Calculated properties

optB86b-vdW predicts that a neutral Rh vacancy (4-fold site) in MgRh6Si4 (P-6m2) (33-atom cell, from the pure elements) (remark: doubtful: it includes the strain energy of another functional's geometry) has a formation energy of 1.81 eV. DFT (r2SCAN) gives ZrSbSe (C2/m, No. 12) an a of 6.822 angstrom, a b lattice parameter of 13.11 angstrom and a cell parameter along the c axis of 3.822 angstrom. r2SCAN+D3(BJ)-ATM+SOC gives Ge substituting for Al (Ge_Al) (next to 6 Al, 2 Pt and 6 Ru) in Ru3PtAl4 (Pmmm, No. 47) (substitution level 1/16) (remark: doubtful: it includes the strain energy of another functional's geometry) a ΔE_sub of 0.84 eV. PET-MAD-S 1.6 (machine-learned potential) predicts that the neutral Pd vacancy (V_Pd) (12-fold site) in Pd6Sb2P (P31m, No. 157) (27-atom supercell, referenced to the pure elements) has a formation energy of 0.84 eV. DFT (PBEsol) predicts that H substituting for O (H_O) (2-fold site) in palmierite-type Ba3Nb2O8 (substitution level 1/16) has a net spin magnetisation per cell of 1 μ_B and a maximum local spin moment of 0.220 μ_B. DFT (r2SCAN) predicts that Li substituting for Cu (Li_Cu) in Hf4CuGaC2 (P-6m2, No. 187) (substitution level 1/4) has a ΔE_sub of 0.71 eV. hybrid DFT (HSE06) gives InGa2As2Sb (Imm2, No. 44) a calculated band-gap energy of 0.32 eV. hybrid DFT (HSE06) gives a neutral N vacancy in Sr2N2Cl (C2/c) (30-atom cell) an average DOS within approximately ±0.4 eV of the Fermi level of 0.152 states/eV per atom. DFT (PBEsol) predicts that Co substituting for Pd (Co_Pd) in PdSn5 (Fmmm, No. 69) (substitution level 1/4) has a ΔE_sub of 1.14 eV. DFT (PBEsol) gives the (101) HfTa4Si3 surface (I4/mcm, No. 140) (11.3 Å slab) a WF of 4.18 eV. PET-OMAD-S (machine-learned potential) predicts that Hf substituting for Ta (Hf_Ta) in MgTaRh2 (P4/mmm, No. 123) (substitution level 1/8) has a ΔE_sub of -0.92 eV. DFT (LDA) predicts that Pd substituting for Cu (Pd_Cu) (next to 4 Ag and 8 Al) in AgCu3Al12 (Fmmm, No. 69) (substitution level 1/6) (remark: doubtful: it includes the strain energy of another functional's geometry) has a ΔE_sub of -1.35 eV. optB88-vdW gives Sb substituting for As in Cu3AsSe4 (P-43m) (1 in 8) (remark: doubtful: it includes the strain energy of another functional's geometry) a ΔE_sub of -0.28 eV. DFT (PBEsol) gives Ag substituting for Ta in KTaO3 (Pm-3m) (25% Ag) (remark: doubtful: the moment doesn't fit the electron count, so bands are partly filled on this k-mesh) a net spin magnetisation per cell of 0.700 μ_B and a maximum local spin moment of 0.087 μ_B. DFT (PBEsol) gives Sr2ZnGeN (P21/m, No. 11) a ΔHf of -0.58 eV/atom. hybrid DFT (HSE06) gives Sc substituting for Zr (3-fold site) in Zr3C2Sn (P63/mmc) (1 in 18) (remark: doubtful) a ΔE_sub of 0.11 eV. DFT (r2SCAN) predicts that the (110) surface of SrScCuSeTe2 (Cmcm) (7.9 Å film) has a CBM depth below vacuum of 3.58 eV. PET-MAD-S 1.6 (machine-learned potential) gives HgZn4SeTe4 (Cm) an isotropic shear modulus μ (Hill approximation) of 22.51 GPa, a Hill-averaged Young's modulus of 58.18 GPa, an isotropic Poisson ratio (VRH) of 0.292, a longitudinal sound speed in the polycrystalline material of 3.539 km s⁻¹, a S-wave velocity of the polycrystalline material of 1.917 km s⁻¹ and a ΘD (elastic) of 208.5 K. DFT (r2SCAN) predicts that MgCo2AsP (Fmm2, No. 42) has a B0 of 142 GPa. WC predicts that the (110) YScRhPt surface (P4mm, No. 99) (11.7 Å slab) (remark: doubtful) has an average DOS within approximately ±0.2 eV of the Fermi level of 0.549 states/eV per atom. DFT (PBEsol) predicts that SrTiIr (P4/nmm, No. 129) has an average DOS within approximately ±0.4 eV of the Fermi level of 0.923 states/eV per atom. hybrid DFT (HSE06) gives S substituting for Se (S_Se) (site 3 of 3) in NbMoSe3Te (P-3m1, No. 164) (substitution level 1/18) an average DOS within approximately ±0.4 eV of the Fermi level of 0.346 states/eV per atom. hybrid DFT (HSE06) predicts that Pd4AuSnAs2 (Immm, No. 71) has a V/N of 17.0 Å³/atom. hybrid DFT (HSE06) gives the (11-20) BaPd2Ga surface (R-3m, No. 166) (6.6 Å slab) an average DOS within approximately ±0.2 eV of the Fermi level of 0.391 states/eV per atom. r2SCAN+D3(BJ) gives a sheet of Hf3SnS8 (P2/m, No. 10) (1-layer) a CBM depth below vacuum of 5.55 eV. TASK predicts that Sr substituting for K (Sr_K) (6-fold site) in K3NO3 (I4cm, No. 108) (with 16.7% strontium) has a net spin magnetisation per cell of 1.004 μ_B and a maximum local spin moment of 0.263 μ_B. DFT (PBEsol) predicts that the (010) CaCuIn2 surface (Cmcm, No. 63) (10.6 Å slab) has a WF of 2.95 eV. r2SCAN+rVV10 predicts that the (100) surface of FePt3Ga (C2/c) (4.4 Å film) has an E_surf of 1.80 J/m2. PET-OMat-S (machine-learned potential) gives Fe2In3GaSe8 (C2) a ΔHf of -0.41 eV/atom. DFT (r2SCAN) gives Ti3Pt4Bi4 (I-42m, No. 121) a V/N of 22.9 Å³/atom. DFT (LDA) predicts that a (001) film of Mg5In2Sn2 (thickness: approx. 12 Å, indexing: ordered cell, substitution: Cd for outermost In) (remark: doubtful) has an average DOS within approximately ±0.2 eV of the Fermi level of 0.311 states/eV per atom. vdW-DF2 predicts that Hf substituting for Ca (Hf_Ca) in calcium fluoride (Fm-3m, No. 225) (substitution level 1/8) has a net spin magnetisation per cell of 1.925 μ_B and a maximum local spin moment of 1.231 μ_B.